Simulation summary

Crystal, Case, Functional, Remark, Result
hydrogenated amorphous silicon-carbon alloy (a-SiC:H) with 42 at.% H (model composition Si40C44H60), "reaction Si-CH3 + HF → Si-F + CH4 of one molecule with one Si-CH3 bond, at one 1.86 Å bond picked as typical, with the attacked Si bonded to 4 C, and the leaving C to 3 H and 1 Si at angles of 107°, 113° and 114° to the bond, with the molecule beside it, before it reacts", r²SCAN+rVV10, the glass is a bond-switching model, distance between the attacked Si and the leaving C 1.86 Å; separation between the Si under attack and the incoming molecule's F 4.50 Å; distance of the transferred hydrogen atom from the molecule's fluorine atom 0.96 Å; distance between the leaving-group carbon and the transferring hydrogen 2.83 Å
a-InGaZnO (In:Ga:Zn = 4:2:3), "O atom (bonded to 2 In, 1 Ga and 1 Zn at 1.90 to 2.31 Å), non-defective cell, melt-quench realization 5", LAK on r²SCAN geometries, such values missed their lab check; a learned potential made the glass, ¹⁷O quadrupolar coupling constant C_Q 1.63 MHz